r²SCAN+rVV10 run on TiN/o-Hf0.5Zr0.5O2/TiN stack in short circuit ((001)-oriented Pca2_1 film, Ti-terminated (111) electrodes), 8 cation planes thick, ordered alloy, rock-salt TiN strained to fit the film, abrupt single-domain model, polarization counted from cubic fluorite, polarized from bottom to top, with one O vacancy between cation planes 5 and 6 from the bottom, on a site that is threefold in the bulk, one per 79 Å², neutral cell, planes counted from the interface that the polarization points away from (remark: not checked against measurements; the film became distorted at an interface) finished: mean QTAIM charge of the cations in cation plane 1 = 2.19 e, mean QTAIM charge of the cations in cation plane 2 = 2.67 e, mean QTAIM charge of the cations in cation plane 3 = 2.67 e, mean QTAIM charge of the cations in cation plane 4 = 2.67 e, mean QTAIM charge of the cations in cation plane 5 = 2.52 e, mean QTAIM charge of the cations in cation plane 6 = 2.58 e